First-principles data

When CaF2 [Fm-3m] (cubic fluorite phase, [111] tensile loading, zero lateral and shear stresses) is calculated with DFT (r2SCAN), the elastic modulus E in the small-strain limit is 93 GPa.